First-principles data

bare (0001) surface of α-Al$_2$O$_3$, surface Al atom (bonded to 3 O, and to N of the adsorbate; 0.3 Å above the adsorbate-free surface's top heavy atom; one of 2 alike) beside intact adsorbed Ta(NtBu)(NEt2)3, 0.73 nm⁻² coverage by r2SCAN ΔSCF on r2SCAN+rVV10 geometries (remark: its lab check passed, but had no case like this; partly dissociated, with a bond stretched by over 18%) => Al 2p3/2 chemical shift referenced to the substrate's own Al 2p3/2 line -1.04 eV, initial-state contribution to the Al 2p3/2 core-level shift relative to the substrate peak -1.13 eV, Al 2p3/2 final-state shift vs. the substrate line 0.09 eV
bare AlN(10-10), surface Al atom (bonded to 3 N, and to F of the adsorbate; 0.1 Å above the adsorbate-free surface's top heavy atom) beside reacted hexafluoroacetylacetone (enol) (split into C5H2F5O2 (on Al and N) and F (on Al)), coverage 1.08 per nm² by HSE06 ΔSCF on r2SCAN+rVV10 geometries (remark: its lab check passed, but had no case like this; other products may be lower) => Al 2p3/2 chemical shift referenced to the substrate's own Al 2p3/2 line -0.05 eV